tetragonal TiAlN2 (#141), one S atom captured by the Al monovacancy | RPBE on rescaled r2SCAN geometries (remark: not checked against measurements; the small cell strains the interstitial, raising its energy; the lone vacancy reconstructs, with one Ti atom moved from its own site to a site of Al) | log10 of the vacancy concentration per host atom required to trap 50% of the S at 100 °C -13.8 | log10 of the vacancy concentration per host atom required to trap 50% of the S at 400 °C -7.7 | log10 of the vacancy concentration per host atom required to trap 50% of the S at 800 °C -4.9